Simulation summary

BaMg2Au (space group R3m, No. 160), (11-20) face, 9.6 Å slab by HISS (remark: doubtful: it includes the strain energy of another functional's geometry) -> specific surface energy 0.6 J/m²
MgPd3P (space group P21/m, No. 11) by SOGGA -> near-Fermi-level density of states (DOS, window half-width ≈ 0.2 eV) 0.430 states/eV per atom
Ca3Mg2Ag (space group P4/mmm, No. 123), neutral vacancy on the Ca sublattice (13-fold site), 24 atoms per supercell, pure elements as reference by LAK (remark: doubtful: it includes the strain energy of another functional's geometry) -> defect formation enthalpy ΔHf 1.2 eV
LaRu2NiGa4 (space group R-3m, No. 166), (10-10) face, 4.8 Å slab by r2SCAN+rVV10 -> vacuum work function 4.3 eV